Relaxed structures from a DFT study of Ru(cod)(CO)3 adsorbed on Ru(0001) precovered with 10.1 H per nm²

They can include metastable forms and reference structures, such as a clean host or a free molecule. Learned potentials proposed many of the starting structures, and made any amorphous part.

A slab (C11H28O3Ru101), relaxed in rev-vdW-DF2 with the first 50 atoms held:
143
Lattice="13.5531 0 0 -6.7765 11.7373 0 0 0 27.5" pbc="T T F"
Ru 0 1.565 6
Ru 2.711 1.565 6
Ru 5.421 1.565 6
Ru 8.132 1.565 6
Ru 10.842 1.565 6
Ru -1.355 3.912 6
Ru 1.355 3.912 6
Ru 4.066 3.912 6
Ru 6.777 3.912 6
Ru 9.487 3.912 6
Ru -2.711 6.26 6
Ru 0 6.26 6
Ru 2.711 6.26 6
Ru 5.421 6.26 6
Ru 8.132 6.26 6
Ru -4.066 8.607 6
Ru -1.355 8.607 6
Ru 1.355 8.607 6
Ru 4.066 8.607 6
Ru 6.776 8.607 6
Ru -5.421 10.955 6
Ru -2.711 10.955 6
Ru 0 10.955 6
Ru 2.711 10.955 6
Ru 5.421 10.955 6
Ru 1.355 0.782 8.138
Ru 4.066 0.782 8.138
Ru 6.777 0.782 8.138
Ru 9.487 0.782 8.138
Ru 12.198 0.782 8.138
Ru 0 3.13 8.138
Ru 2.711 3.13 8.138
Ru 5.421 3.13 8.138
Ru 8.132 3.13 8.138
Ru 10.843 3.13 8.138
Ru -1.355 5.477 8.138
Ru 1.355 5.477 8.138
Ru 4.066 5.477 8.138
Ru 6.777 5.477 8.138
Ru 9.487 5.477 8.138
Ru -2.711 7.825 8.138
Ru 0 7.825 8.138
Ru 2.711 7.825 8.138
Ru 5.421 7.825 8.138
Ru 8.132 7.825 8.138
Ru -4.066 10.172 8.138
Ru -1.355 10.172 8.138
Ru 1.355 10.172 8.138
Ru 4.066 10.172 8.138
Ru 6.777 10.172 8.138
Ru 1.358 3.912 10.234
Ru 4.057 3.905 10.229
Ru 2.724 6.262 10.248
Ru -0.004 1.565 10.263
Ru 2.706 1.567 10.254
Ru 5.427 1.561 10.255
Ru 8.142 1.564 10.259
Ru 10.844 1.573 10.252
Ru -1.348 3.923 10.275
Ru 6.783 3.911 10.27
Ru 9.491 3.91 10.259
Ru -2.699 6.256 10.254
Ru 0.021 6.255 10.276
Ru 5.414 6.274 10.269
Ru 8.133 6.265 10.271
Ru -4.067 8.598 10.268
Ru -1.361 8.61 10.276
Ru 1.34 8.616 10.257
Ru 4.073 8.602 10.251
Ru 6.75 8.595 10.28
Ru -5.424 10.951 10.262
Ru -2.714 10.958 10.267
Ru 0.005 10.952 10.268
Ru 2.716 10.96 10.254
Ru 5.429 10.959 10.259
Ru 9.491 0.78 12.349
Ru 12.2 0.782 12.348
Ru 2.723 3.134 12.348
Ru 5.41 3.102 12.33
Ru 1.349 10.205 12.34
Ru 4.068 10.24 12.329
Ru 1.369 0.766 12.38
Ru 4.067 0.785 12.351
Ru 6.756 0.803 12.384
Ru 0.03 3.147 12.382
Ru 8.125 3.136 12.381
Ru 10.857 3.109 12.388
Ru 4.073 5.424 12.406
Ru -1.368 5.492 12.357
Ru 1.409 5.516 12.438
Ru 6.808 5.467 12.358
Ru 9.511 5.491 12.384
Ru -2.738 7.828 12.359
Ru -0.036 7.827 12.37
Ru 2.677 7.865 12.377
Ru 8.133 7.856 12.36
Ru -4.071 10.165 12.358
Ru -1.359 10.169 12.392
Ru 6.793 10.176 12.353
Ru 5.388 7.832 12.607
H 2.702 0.008 13.427
H 5.405 0.024 13.423
H -1.348 2.346 13.415
H 9.503 2.329 13.417
H 1.383 2.356 13.425
H 6.754 2.384 13.441
H 4.042 3.838 13.438
H 8.269 4.633 13.412
H -2.704 4.712 13.425
H 0.052 4.711 13.41
H 9.472 7.025 13.444
H -2.699 9.369 13.431
H -0.011 9.496 13.402
H 1.391 11.732 13.419
H 6.754 11.72 13.43
H 6.773 8.625 13.508
C 3.901 8.737 13.937
C 5.325 6.152 13.957
C 1.483 6.884 13.994
O 3.915 9.886 14.444
O 6.309 5.618 14.506
O 0.51 7.354 14.591
Ru 3.539 6.884 14.694
H 2.059 4.554 15.241
H 4.405 4.355 15.485
C 2.532 5.213 15.978
C 3.913 5.095 16.12
H 4.891 8.762 16.182
H 2.516 8.882 16.224
H 0.62 5.948 16.541
C 4.367 7.857 16.5
C 2.954 7.938 16.566
H 6.223 6.881 16.822
C 1.607 5.809 17.004
C 5.232 6.914 17.299
C 4.67 5.489 17.374
H 5.497 4.779 17.518
C 2.104 7.156 17.556
H 1.463 5.075 17.82
H 1.234 7.77 17.831
H 4.006 5.375 18.246
H 5.392 7.332 18.313
H 2.68 7.008 18.483

A slab (C11H28O3Ru101), relaxed in rev-vdW-DF2 with the first 50 atoms held:
143
Lattice="13.5531 0 0 -6.7765 11.7373 0 0 0 27.5" pbc="T T F"
Ru 0 1.565 6
Ru 2.711 1.565 6
Ru 5.421 1.565 6
Ru 8.132 1.565 6
Ru 10.842 1.565 6
Ru -1.355 3.912 6
Ru 1.355 3.912 6
Ru 4.066 3.912 6
Ru 6.777 3.912 6
Ru 9.487 3.912 6
Ru -2.711 6.26 6
Ru 0 6.26 6
Ru 2.711 6.26 6
Ru 5.421 6.26 6
Ru 8.132 6.26 6
Ru -4.066 8.607 6
Ru -1.355 8.607 6
Ru 1.355 8.607 6
Ru 4.066 8.607 6
Ru 6.776 8.607 6
Ru -5.421 10.955 6
Ru -2.711 10.955 6
Ru 0 10.955 6
Ru 2.711 10.955 6
Ru 5.421 10.955 6
Ru 1.355 0.782 8.138
Ru 4.066 0.782 8.138
Ru 6.777 0.782 8.138
Ru 9.487 0.782 8.138
Ru 12.198 0.782 8.138
Ru 0 3.13 8.138
Ru 2.711 3.13 8.138
Ru 5.421 3.13 8.138
Ru 8.132 3.13 8.138
Ru 10.843 3.13 8.138
Ru -1.355 5.477 8.138
Ru 1.355 5.477 8.138
Ru 4.066 5.477 8.138
Ru 6.777 5.477 8.138
Ru 9.487 5.477 8.138
Ru -2.711 7.825 8.138
Ru 0 7.825 8.138
Ru 2.711 7.825 8.138
Ru 5.421 7.825 8.138
Ru 8.132 7.825 8.138
Ru -4.066 10.172 8.138
Ru -1.355 10.172 8.138
Ru 1.355 10.172 8.138
Ru 4.066 10.172 8.138
Ru 6.777 10.172 8.138
Ru 8.136 1.567 10.244
Ru 1.359 3.915 10.236
Ru 4.058 3.901 10.229
Ru 2.724 6.261 10.247
Ru 0.003 1.568 10.25
Ru 2.707 1.563 10.256
Ru 5.426 1.56 10.256
Ru 10.843 1.569 10.262
Ru -1.348 3.919 10.274
Ru 6.783 3.912 10.267
Ru 9.49 3.907 10.258
Ru -2.699 6.255 10.252
Ru 0.021 6.255 10.279
Ru 5.414 6.272 10.266
Ru 8.134 6.264 10.273
Ru -4.069 8.596 10.269
Ru -1.365 8.61 10.262
Ru 1.338 8.615 10.252
Ru 4.076 8.603 10.252
Ru 6.75 8.594 10.286
Ru -5.426 10.951 10.262
Ru -2.707 10.955 10.281
Ru 0.007 10.953 10.26
Ru 2.712 10.959 10.271
Ru 5.43 10.96 10.267
Ru 2.72 3.129 12.348
Ru 5.415 3.097 12.328
Ru -0.032 7.86 12.346
Ru 1.329 10.183 12.322
Ru 4.071 10.217 12.349
Ru 1.37 0.758 12.379
Ru 4.066 0.782 12.356
Ru 6.76 0.778 12.383
Ru 9.483 0.781 12.385
Ru 12.213 0.793 12.38
Ru 8.123 3.133 12.376
Ru 10.858 3.139 12.387
Ru 0.029 3.15 12.379
Ru 4.074 5.408 12.393
Ru -1.366 5.484 12.354
Ru 6.807 5.463 12.362
Ru 9.514 5.494 12.384
Ru -2.726 7.833 12.352
Ru 2.672 7.873 12.373
Ru 8.132 7.856 12.364
Ru -4.071 10.164 12.361
Ru -1.344 10.16 12.361
Ru 6.803 10.166 12.36
Ru 1.412 5.52 12.457
Ru 5.387 7.818 12.605
H 2.703 0.004 13.431
H 5.43 0.008 13.422
H 10.85 0.206 13.423
H 9.472 2.341 13.411
H -1.323 2.358 13.414
H 1.383 2.356 13.421
H 6.755 2.375 13.433
H 4.04 3.807 13.432
H 8.256 4.639 13.403
H -2.707 4.724 13.439
H 0.053 4.719 13.416
H 9.477 7.024 13.439
H -2.688 9.361 13.425
H 1.366 11.722 13.428
H 6.757 11.727 13.439
H 6.769 8.616 13.514
C 5.304 6.117 13.95
C 1.434 6.955 13.957
C 3.897 8.668 13.956
O 6.278 5.596 14.521
O 0.475 7.505 14.523
O 3.918 9.802 14.479
Ru 3.474 6.819 14.68
H 1.978 4.502 15.167
H 4.314 4.281 15.457
C 2.438 5.149 15.922
C 3.815 5.017 16.093
H 4.823 8.666 16.218
H 2.45 8.814 16.214
H 0.522 5.916 16.422
C 4.282 7.763 16.514
C 2.869 7.861 16.552
C 1.486 5.747 16.922
H 6.123 6.772 16.871
C 5.122 6.807 17.325
C 4.547 5.386 17.369
H 5.365 4.666 17.521
C 1.99 7.075 17.512
H 1.293 5.005 17.72
H 1.124 7.695 17.783
H 3.863 5.265 18.224
H 5.259 7.213 18.346
H 2.546 6.9 18.447

A slab (C11H28O3Ru101), relaxed in rev-vdW-DF2 with the first 50 atoms held:
143
Lattice="13.5531 0 0 -6.7765 11.7373 0 0 0 27.5" pbc="T T F"
Ru 0 1.565 6
Ru 2.711 1.565 6
Ru 5.421 1.565 6
Ru 8.132 1.565 6
Ru 10.842 1.565 6
Ru -1.355 3.912 6
Ru 1.355 3.912 6
Ru 4.066 3.912 6
Ru 6.777 3.912 6
Ru 9.487 3.912 6
Ru -2.711 6.26 6
Ru 0 6.26 6
Ru 2.711 6.26 6
Ru 5.421 6.26 6
Ru 8.132 6.26 6
Ru -4.066 8.607 6
Ru -1.355 8.607 6
Ru 1.355 8.607 6
Ru 4.066 8.607 6
Ru 6.776 8.607 6
Ru -5.421 10.955 6
Ru -2.711 10.955 6
Ru 0 10.955 6
Ru 2.711 10.955 6
Ru 5.421 10.955 6
Ru 1.355 0.782 8.138
Ru 4.066 0.782 8.138
Ru 6.777 0.782 8.138
Ru 9.487 0.782 8.138
Ru 12.198 0.782 8.138
Ru 0 3.13 8.138
Ru 2.711 3.13 8.138
Ru 5.421 3.13 8.138
Ru 8.132 3.13 8.138
Ru 10.843 3.13 8.138
Ru -1.355 5.477 8.138
Ru 1.355 5.477 8.138
Ru 4.066 5.477 8.138
Ru 6.777 5.477 8.138
Ru 9.487 5.477 8.138
Ru -2.711 7.825 8.138
Ru 0 7.825 8.138
Ru 2.711 7.825 8.138
Ru 5.421 7.825 8.138
Ru 8.132 7.825 8.138
Ru -4.066 10.172 8.138
Ru -1.355 10.172 8.138
Ru 1.355 10.172 8.138
Ru 4.066 10.172 8.138
Ru 6.777 10.172 8.138
Ru 1.362 3.916 10.245
Ru 4.059 3.905 10.239
Ru -1.367 8.616 10.235
Ru 4.077 8.595 10.239
Ru -0.001 1.564 10.264
Ru 2.711 1.567 10.263
Ru 5.43 1.567 10.254
Ru 8.143 1.56 10.263
Ru 10.843 1.569 10.254
Ru -1.35 3.916 10.265
Ru 6.78 3.905 10.265
Ru 9.491 3.911 10.261
Ru -2.698 6.26 10.257
Ru 0.012 6.26 10.272
Ru 2.725 6.258 10.257
Ru 5.407 6.273 10.268
Ru 8.141 6.264 10.263
Ru -4.069 8.601 10.257
Ru 1.356 8.604 10.262
Ru 6.755 8.597 10.282
Ru 0.001 10.947 10.262
Ru -5.424 10.956 10.261
Ru -2.714 10.959 10.267
Ru 2.715 10.957 10.26
Ru 5.428 10.957 10.261
Ru 4.093 0.773 12.333
Ru 12.196 0.77 12.35
Ru 5.414 3.091 12.336
Ru 6.81 5.466 12.329
Ru 8.149 7.857 12.349
Ru 1.33 10.221 12.337
Ru 4.065 10.226 12.333
Ru 1.376 0.774 12.384
Ru 6.743 0.777 12.357
Ru 9.497 0.773 12.354
Ru 0.033 3.143 12.383
Ru 2.721 3.142 12.356
Ru 8.125 3.132 12.382
Ru 10.86 3.113 12.386
Ru 4.067 5.449 12.449
Ru -1.37 5.471 12.38
Ru 1.378 5.498 12.422
Ru 9.49 5.48 12.384
Ru -2.732 7.832 12.382
Ru 0.022 7.84 12.425
Ru 2.703 7.81 12.431
Ru -4.05 10.181 12.356
Ru -1.359 10.203 12.358
Ru 6.799 10.178 12.351
Ru 5.426 7.839 12.579
H -1.349 2.339 13.411
H 9.499 2.321 13.411
H 1.382 2.353 13.431
H 6.735 2.362 13.439
H 4.065 3.865 13.439
H 8.329 4.589 13.436
H -2.705 4.702 13.426
H 0.03 4.682 13.434
H 9.47 7.037 13.44
H -1.372 7.071 13.411
H -2.729 9.4 13.421
H -0.011 9.42 13.419
H -4.054 11.731 13.426
H 1.386 11.718 13.427
H 6.757 11.716 13.43
H 6.812 8.639 13.497
C 1.277 7.134 13.826
C 5.422 6.206 14.004
C 3.928 8.735 13.976
O 6.462 5.644 14.431
O 3.937 9.89 14.461
Ru 3.79 6.908 14.814
O 1.38 7.135 15.044
H 4.706 4.322 15.459
H 2.354 4.655 15.566
H 5.476 8.697 16.028
C 4.339 5.028 16.207
C 2.976 5.21 16.279
H 6.821 6.769 16.505
C 4.975 7.824 16.459
H 3.139 8.906 16.498
C 3.61 7.959 16.778
H 1.223 6.039 17.142
C 5.91 6.838 17.115
H 6.142 4.695 17.29
C 5.318 5.423 17.291
C 2.265 5.861 17.432
C 2.912 7.19 17.885
H 6.225 7.242 18.096
H 2.239 5.148 18.277
H 4.819 5.334 18.268
H 2.125 7.831 18.308
H 3.628 7.008 18.701

A slab (C11H28O3Ru101), relaxed in rev-vdW-DF2 with the first 50 atoms held:
143
Lattice="13.5531 0 0 -6.7765 11.7373 0 0 0 27.5" pbc="T T F"
Ru 0 1.565 6
Ru 2.711 1.565 6
Ru 5.421 1.565 6
Ru 8.132 1.565 6
Ru 10.842 1.565 6
Ru -1.355 3.912 6
Ru 1.355 3.912 6
Ru 4.066 3.912 6
Ru 6.777 3.912 6
Ru 9.487 3.912 6
Ru -2.711 6.26 6
Ru 0 6.26 6
Ru 2.711 6.26 6
Ru 5.421 6.26 6
Ru 8.132 6.26 6
Ru -4.066 8.607 6
Ru -1.355 8.607 6
Ru 1.355 8.607 6
Ru 4.066 8.607 6
Ru 6.776 8.607 6
Ru -5.421 10.955 6
Ru -2.711 10.955 6
Ru 0 10.955 6
Ru 2.711 10.955 6
Ru 5.421 10.955 6
Ru 1.355 0.782 8.138
Ru 4.066 0.782 8.138
Ru 6.777 0.782 8.138
Ru 9.487 0.782 8.138
Ru 12.198 0.782 8.138
Ru 0 3.13 8.138
Ru 2.711 3.13 8.138
Ru 5.421 3.13 8.138
Ru 8.132 3.13 8.138
Ru 10.843 3.13 8.138
Ru -1.355 5.477 8.138
Ru 1.355 5.477 8.138
Ru 4.066 5.477 8.138
Ru 6.777 5.477 8.138
Ru 9.487 5.477 8.138
Ru -2.711 7.825 8.138
Ru 0 7.825 8.138
Ru 2.711 7.825 8.138
Ru 5.421 7.825 8.138
Ru 8.132 7.825 8.138
Ru -4.066 10.172 8.138
Ru -1.355 10.172 8.138
Ru 1.355 10.172 8.138
Ru 4.066 10.172 8.138
Ru 6.777 10.172 8.138
Ru 0.004 1.567 10.263
Ru 2.712 1.558 10.27
Ru 5.416 1.569 10.256
Ru 8.131 1.561 10.258
Ru 10.845 1.563 10.267
Ru -1.358 3.912 10.269
Ru 1.358 3.912 10.259
Ru 4.07 3.913 10.264
Ru 6.787 3.909 10.255
Ru 9.485 3.914 10.271
Ru -2.706 6.255 10.258
Ru 0.005 6.262 10.257
Ru 2.711 6.256 10.271
Ru 5.42 6.26 10.26
Ru 8.128 6.26 10.263
Ru -4.061 8.602 10.261
Ru -1.363 8.608 10.264
Ru 1.356 8.608 10.268
Ru 4.065 8.607 10.267
Ru 6.783 8.607 10.273
Ru 5.421 10.949 10.261
Ru -5.418 10.954 10.26
Ru -2.703 10.951 10.26
Ru 0.002 10.957 10.256
Ru 2.71 10.959 10.275
Ru 6.763 0.782 12.338
Ru 5.444 3.129 12.343
Ru 8.136 3.106 12.341
Ru -1.335 5.49 12.343
Ru -2.695 7.805 12.343
Ru -0.025 7.822 12.341
Ru -1.325 10.16 12.343
Ru 1.327 0.769 12.367
Ru 4.105 0.775 12.364
Ru 9.469 0.822 12.37
Ru 12.211 0.775 12.367
Ru -0.002 3.132 12.364
Ru 2.716 3.147 12.393
Ru 10.837 3.133 12.367
Ru 1.314 5.475 12.367
Ru 4.085 5.47 12.365
Ru 6.774 5.458 12.361
Ru 9.501 5.495 12.363
Ru 2.689 7.834 12.395
Ru 5.428 7.801 12.395
Ru 8.158 7.812 12.364
Ru -4.062 10.172 12.392
Ru 1.326 10.17 12.366
Ru 4.082 10.184 12.392
Ru 6.779 10.2 12.368
H 8.079 0.033 13.426
H 10.849 0.017 13.418
H -1.349 2.341 13.417
H 4.077 2.333 13.402
H 1.353 2.362 13.417
H -2.706 4.74 13.418
H 2.706 4.673 13.422
H 8.116 4.678 13.413
H 1.309 7.04 13.427
H 4.077 7.04 13.426
H 6.778 7.012 13.422
H -5.396 9.409 13.421
H -2.692 9.386 13.412
H 2.691 9.391 13.421
H 5.428 9.399 13.421
H -4.057 11.717 13.411
H 5.897 3.457 14.728
H 4.553 5.27 15.214
O 9.305 7.248 15.665
H 4.765 2.69 15.846
O 10.198 2.929 15.807
C 5.562 3.459 15.791
H 6.326 6.635 15.884
C 5.032 4.851 16.117
C 8.877 6.285 16.145
H 7.32 2.213 16.177
C 9.404 3.651 16.242
C 6.746 3.033 16.622
C 6.117 5.813 16.575
H 4.239 4.805 16.881
Ru 8.126 4.797 17.058
C 6.423 6.032 17.932
C 6.847 3.187 18.022
H 6.829 7.013 18.196
H 4.758 3.461 18.434
H 7.516 2.488 18.531
C 8.94 5.009 18.795
C 5.721 3.755 18.879
C 5.777 5.283 19.077
H 4.759 5.683 19.253
O 9.432 5.132 19.83
H 5.755 3.269 19.865
H 6.349 5.504 19.991

A slab (C11H28O3Ru101), relaxed in rev-vdW-DF2 with the first 50 atoms held:
143
Lattice="13.5531 0 0 -6.7765 11.7373 0 0 0 27.5" pbc="T T F"
Ru 0 1.565 6
Ru 2.711 1.565 6
Ru 5.421 1.565 6
Ru 8.132 1.565 6
Ru 10.842 1.565 6
Ru -1.355 3.912 6
Ru 1.355 3.912 6
Ru 4.066 3.912 6
Ru 6.776 3.912 6
Ru 9.487 3.912 6
Ru -2.711 6.26 6
Ru 0 6.26 6
Ru 2.711 6.26 6
Ru 5.421 6.26 6
Ru 8.132 6.26 6
Ru -4.066 8.607 6
Ru -1.355 8.607 6
Ru 1.355 8.607 6
Ru 4.066 8.607 6
Ru 6.776 8.607 6
Ru -5.421 10.955 6
Ru -2.711 10.955 6
Ru 0 10.955 6
Ru 2.711 10.955 6
Ru 5.421 10.955 6
Ru 1.355 0.782 8.138
Ru 4.066 0.782 8.138
Ru 6.776 0.782 8.138
Ru 9.487 0.782 8.138
Ru 12.198 0.782 8.138
Ru 0 3.13 8.138
Ru 2.711 3.13 8.138
Ru 5.421 3.13 8.138
Ru 8.132 3.13 8.138
Ru 10.842 3.13 8.138
Ru -1.355 5.477 8.138
Ru 1.355 5.477 8.138
Ru 4.066 5.477 8.138
Ru 6.776 5.477 8.138
Ru 9.487 5.477 8.138
Ru -2.711 7.825 8.138
Ru 0 7.825 8.138
Ru 2.711 7.825 8.138
Ru 5.421 7.825 8.138
Ru 8.132 7.825 8.138
Ru -4.066 10.172 8.138
Ru -1.355 10.172 8.138
Ru 1.355 10.172 8.138
Ru 4.066 10.172 8.138
Ru 6.776 10.172 8.138
Ru -0.006 1.57 10.255
Ru 2.71 1.561 10.259
Ru 5.423 1.564 10.266
Ru 8.136 1.567 10.263
Ru 10.844 1.558 10.27
Ru -1.352 3.912 10.262
Ru 1.365 3.909 10.254
Ru 4.063 3.914 10.269
Ru 6.775 3.913 10.268
Ru 9.491 3.912 10.263
Ru -2.712 6.255 10.273
Ru -0.002 6.261 10.26
Ru 2.708 6.261 10.264
Ru 5.425 6.254 10.259
Ru 8.136 6.263 10.26
Ru -4.065 8.608 10.265
Ru -1.355 8.607 10.264
Ru 1.361 8.608 10.27
Ru 4.071 8.603 10.262
Ru 6.77 8.609 10.263
Ru 0 10.949 10.259
Ru -5.419 10.957 10.256
Ru -2.712 10.958 10.275
Ru 2.714 10.954 10.259
Ru 5.429 10.952 10.264
Ru 1.339 0.784 12.337
Ru 0.021 3.131 12.338
Ru 2.711 3.106 12.343
Ru 6.795 5.493 12.343
Ru 5.434 7.804 12.345
Ru 8.106 7.823 12.34
Ru 6.807 10.162 12.342
Ru 4.048 0.822 12.369
Ru 6.789 0.773 12.366
Ru 9.46 0.766 12.367
Ru 12.24 0.779 12.366
Ru 5.412 3.132 12.365
Ru 8.13 3.133 12.364
Ru 10.856 3.148 12.396
Ru -1.334 5.467 12.363
Ru 1.348 5.455 12.362
Ru 4.078 5.499 12.368
Ru 9.445 5.477 12.375
Ru -2.73 7.835 12.391
Ru 0.005 7.802 12.391
Ru 2.736 7.81 12.367
Ru -4.093 10.172 12.363
Ru -1.34 10.181 12.392
Ru 1.357 10.201 12.367
Ru 4.07 10.171 12.394
H 2.661 0.033 13.422
H 5.428 0.013 13.417
H 6.754 2.329 13.406
H 9.503 2.344 13.406
H -1.315 2.35 13.423
H 2.69 4.676 13.41
H 5.422 4.73 13.413
H 10.83 4.671 13.427
H -1.345 7.044 13.415
H 1.357 7.014 13.421
H 9.461 7.04 13.421
H -2.73 9.386 13.422
H 0.007 9.4 13.42
H 2.732 9.403 13.421
H 5.437 9.38 13.413
H 4.073 11.718 13.411
H 8.123 3.707 14.901
H 5.904 4.063 15.515
O 8.21 8.72 15.655
H 7.861 2.351 16
C 7.924 3.458 15.963
O -1.763 6.123 15.981
H 6.37 6.303 16.065
C 8.529 7.736 16.176
H 10.073 3.7 16.287
C 6.607 4.114 16.363
C -2.848 6.153 16.38
C 9.113 3.935 16.758
C 6.778 5.569 16.768
H 6.124 3.565 17.186
Ru 8.976 6.172 17.164
C 6.905 5.971 18.108
C 9.136 4.144 18.157
H 6.565 6.979 18.362
H 10.119 4.075 18.629
H 7.43 2.95 18.686
C 9.447 6.941 18.869
C 7.957 3.836 19.074
C 6.971 5.006 19.273
H 5.958 4.616 19.488
O -3.805 7.398 19.884
H 8.353 3.539 20.057
H 7.27 5.576 20.166

A slab (C11H28O3Ru101), relaxed in rev-vdW-DF2 with the first 50 atoms held:
143
Lattice="13.5531 0 0 -6.7765 11.7373 0 0 0 27.5" pbc="T T F"
Ru 0 1.565 6
Ru 2.711 1.565 6
Ru 5.421 1.565 6
Ru 8.132 1.565 6
Ru 10.842 1.565 6
Ru -1.355 3.912 6
Ru 1.355 3.912 6
Ru 4.066 3.912 6
Ru 6.777 3.912 6
Ru 9.487 3.912 6
Ru -2.711 6.26 6
Ru 0 6.26 6
Ru 2.711 6.26 6
Ru 5.421 6.26 6
Ru 8.132 6.26 6
Ru -4.066 8.607 6
Ru -1.355 8.607 6
Ru 1.355 8.607 6
Ru 4.066 8.607 6
Ru 6.776 8.607 6
Ru -5.421 10.955 6
Ru -2.711 10.955 6
Ru 0 10.955 6
Ru 2.711 10.955 6
Ru 5.421 10.955 6
Ru 1.355 0.782 8.138
Ru 4.066 0.782 8.138
Ru 6.777 0.782 8.138
Ru 9.487 0.782 8.138
Ru 12.198 0.782 8.138
Ru 0 3.13 8.138
Ru 2.711 3.13 8.138
Ru 5.421 3.13 8.138
Ru 8.132 3.13 8.138
Ru 10.843 3.13 8.138
Ru -1.355 5.477 8.138
Ru 1.355 5.477 8.138
Ru 4.066 5.477 8.138
Ru 6.777 5.477 8.138
Ru 9.487 5.477 8.138
Ru -2.711 7.825 8.138
Ru 0 7.825 8.138
Ru 2.711 7.825 8.138
Ru 5.421 7.825 8.138
Ru 8.132 7.825 8.138
Ru -4.066 10.172 8.138
Ru -1.355 10.172 8.138
Ru 1.355 10.172 8.138
Ru 4.066 10.172 8.138
Ru 6.777 10.172 8.138
Ru 0.005 1.565 10.272
Ru 2.718 1.559 10.262
Ru 5.416 1.57 10.263
Ru 8.134 1.564 10.266
Ru 10.844 1.563 10.27
Ru -1.354 3.907 10.259
Ru 1.358 3.91 10.259
Ru 4.074 3.91 10.263
Ru 6.781 3.913 10.253
Ru 9.486 3.914 10.274
Ru -2.707 6.256 10.266
Ru 0.003 6.264 10.262
Ru 2.713 6.252 10.271
Ru 5.417 6.264 10.263
Ru 8.132 6.262 10.272
Ru -4.063 8.612 10.259
Ru -1.359 8.606 10.271
Ru 1.357 8.607 10.259
Ru 4.067 8.609 10.257
Ru 6.785 8.6 10.255
Ru -5.425 10.956 10.257
Ru -2.708 10.95 10.264
Ru 0.003 10.956 10.26
Ru 2.711 10.951 10.271
Ru 5.423 10.953 10.265
Ru 4.089 0.762 12.345
Ru 6.751 0.779 12.34
Ru 5.448 3.125 12.343
Ru 8.154 7.837 12.343
Ru -4.073 10.189 12.342
Ru -1.342 10.185 12.345
Ru 6.788 10.152 12.339
Ru 1.381 0.749 12.365
Ru 9.467 0.79 12.395
Ru 12.204 0.755 12.398
Ru 2.715 3.129 12.393
Ru 8.106 3.123 12.364
Ru 10.859 3.143 12.395
Ru 0.001 3.154 12.361
Ru -1.345 5.471 12.367
Ru 1.334 5.464 12.365
Ru 4.091 5.463 12.368
Ru 6.77 5.461 12.365
Ru 9.485 5.5 12.369
Ru -2.734 7.83 12.368
Ru -0.001 7.832 12.363
Ru 2.717 7.842 12.392
Ru 5.436 7.842 12.362
Ru 1.313 10.171 12.368
Ru 4.087 10.164 12.365
H 4.083 2.339 13.413
H 9.474 2.343 13.417
H -1.35 2.354 13.423
H 1.379 2.351 13.409
H -2.694 4.71 13.438
H 2.714 4.67 13.424
H 8.085 4.7 13.428
H -1.358 7.052 13.412
H 1.352 7.063 13.414
H 4.087 7.057 13.412
H 6.778 7.066 13.409
H -2.737 9.413 13.415
H 2.707 9.371 13.421
H -6.747 11.697 13.429
H 1.308 11.734 13.428
H 4.077 11.727 13.429
H -0.227 5.148 14.889
H 0.362 2.994 15.538
O -3.872 7.361 15.793
C 0.127 5.099 15.936
H 1.165 5.494 15.911
O 8.717 3.119 16.136
H 11.739 2.508 16.267
C -3.426 6.436 16.331
H -0.964 6.972 16.253
C 0.088 3.642 16.386
C 9.518 3.848 16.542
C -0.746 6.02 16.753
C -1.281 3.222 16.901
H 0.842 3.448 17.166
Ru -2.709 4.976 17.309
C -0.862 6.012 18.157
C -1.617 3.232 18.27
H 11.185 2.509 18.602
H 0.951 4.957 18.616
H -1.188 6.952 18.611
C 10.065 5.299 19.047
C -0.045 5.099 19.065
C -0.701 3.737 19.365
H 0.076 2.978 19.579
H 0.129 5.624 20.016
O 9.593 5.507 20.079
H -1.298 3.825 20.286
